Simulation summary

Crystal	Space group	Case	Method	N(E) within ~0.2 eV of E$_{F}$ [states/eV per atom]	Electron spin polarization in an energy window around E$_{F}$ [%]	Maximum site-projected spin moment [μ_B]
Co$_{2}$Ni$_{3}$Cu	P$\bar{3}$m1	(0001) surface, 18.2 Å slab	DFT (PBEsol)	1.219	-68.91	1.713